tetragonal Ca5 In3 (I4/mcm, tetragonal)
functional: r2SCAN
remark: the magnetic order is undecided
largest atomic moment: 0.08 μB
magnetisation: 0.00 T
size of the spin polarisation at Fermi level: 7 %

Th3Ni3Ge4 (I-43d), (110) surface, no spin
functional: r2SCAN
surface energy: 1.20 J/m²

Th3Ni3Sb4 (I-43d), (321) surface, no spin
functional: r2SCAN+rVV10
remark: may be polar
surface energy: 1.62 J/m²

TiTa3 (Cmmm), (001) surface, slab: large
functional: RPBE
adsorption energy of H by RPBE: -0.95 eV
adsorption energy of N by RPBE: -3.17 eV
adsorption energy of H less that of N by RPBE: 2.22 eV

monoclinic La5 Ru2 (C2/c, monoclinic), (201) slab
functional: r2SCAN
remark: perhaps lowered by a distortion
surface energy: 0.76 J/m²

monoclinic Ag2 Te3 Zr1 (C2/m, monoclinic)
functional: r2SCAN
formation energy: -0.58 eV per atom

β-Ga2Se3 (Cc)
functional: r2SCAN
density: 4.96 g/cm³
energy above competing phases: -21 meV/atom
cohesive energy: 3.35 eV/atom
observed: Ga2Se3 (phase not stated): cohesive energy 3.37 eV per atom (heats of formation)

orthorhombic Ba1 Nd2 S4 (Pnma, orthorhombic)
functional: r2SCAN+rVV10
formation energy: -2.46 eV per atom